First-principles data

Crystal & Method & Remark & Hopping diffusion barrier in the easiest direction [eV] \\
\hline
F adatom on Cu(100) & r²SCAN+rVV10 & this method missed its lab check on barriers & 0.021 \\